With r²SCAN with half a core hole, we obtain for an O atom (neighbours Zn at 1.84 Å (which has 4 O), Zn at 1.92 Å (4 O), Zn at 1.92 Å (4 O)) in amorphous ternary oxide containing gallium and zinc in a mole ratio of 1 to 5 (no defects, quench #4, broadening = 1 eV, energy calibrated to expt. ZnO peak) (remark: such values missed their lab check; a learned potential made the glass) a peak energy of the O K-edge absorption (5th of 5 peaks) of 546.7 eV.